Simulation summary

Calculations on a C atom (in C8H23HfN4; bonded to 3 H and N; C-N 1.47 Å; one of 2 alike) of the adsorbed product of the step O-Hf(NEtMe)3* + Me2NNH2 → O-Hf(NEtMe)2(NHNMe2)* + HNEtMe (earlier: Hf(NEtMe)4 binds at O-H and loses NEtMe as HNEtMe) on α-cristobalite SiO$_{2}$(101) with 4.9 Q³ silanols/nm² (adsorption density 0.61 nm⁻²) with PBEsol ΔSCF on r2SCAN+rVV10 geometries (remark: not checked against measurements; the product may have lower forms) yield a core-level C 1s binding-energy shift (relative to C bonded to 3 H and N in gaseous Me2NNH2, a mean over 2 such atoms) of -0.20 eV.